Computed values

[PBEsol] BaSrZr2O6 [Imm2]: energy of mixing from SrZrO3 and BaZrO3 in the Imma structure = 10.11 meV/atom